Computed values

Formula, Space group, Case, Method, Result
AgCd₂GaS₄, I4̄2m, -, DFT (r2SCAN), no 2.420; n (E ∥ c) 2.386
SrY₂S₄, Pnma, holes, HSE06 with spin–orbit coupling, absolute Seebeck coefficient S(T = 300 K) at doping level N = 1e+18 cm⁻³ 509 μV K⁻¹; absolute Seebeck coefficient S(T = 300 K) at doping level N = 1e+19 cm⁻³ 313 μV K⁻¹; absolute Seebeck coefficient S(T = 300 K) at doping level N = 1e+20 cm⁻³ 133 μV K⁻¹; absolute Seebeck coefficient S(T = 300 K) at doping level N = 1e+21 cm⁻³ 45 μV K⁻¹